First-principles data

Formula, Symmetry, Method, Remark, Energy of mixing from Mg3ZnO4 and Cd3ZnO4 in the Pmmm structure [meV/atom]
Mg2CdZnO4, Pmm2, MACE-MPA-0 (machine-learned potential), doubtful: the cell and its end members may not have kept one structure, 49.58